Simulation summary

r²SCAN+SOC predicts that the (001) surface of TiW2 in I4/mmm (4.7 Å film) has a surface energy of 4.25 J/m².
DFT-r2SCAN predicts that the D019 Ti3Sn (10-11) surface (3.4 Å film) has a surface energy of 1.94 J/m².
DFT-HSE06 predicts that the CaWO4 (100) surface in I41/amd, #141 (3.7 Å film) has a surface energy of 0.40 J/m².
DFT-HSE06 predicts that the ordered GeSe0.5Te0.5 (010) surface in Cm, #8 (8.1 Å film) has a surface energy of 0.25 J/m².